First-principles data

HISS predicts that a C dangling bond (backed by three C, a C on a Si site of the top layer) with Sb in place of the C near the interface of SiO2 on the polar faces of 4H-SiC (model 4) (1.1 Å deep in 4H-SiC, interface 1, Si-face (0001) 4H-SiC/SiO₂) (remark: one site in one model; the same calculation in HSE06 missed its lab check) has an Et − Ev (+1/0), 4H-SiC of 0.24 eV. HISS predicts that a vacant Si site near the interface of Al₂O₃ on 4H-SiC(0001) (in 4H-SiC, 5.9 Å from interface 1 on the Si face (0001) facing Al₂O₃, bonded to 4 C) (remark: one site in one model; a metastable level in HSE06; the defect moves or rebonds away from this site; the same calculation in HSE06 missed its lab check) has an Et − Ev (+1/-1), 4H-SiC of 2.20 eV.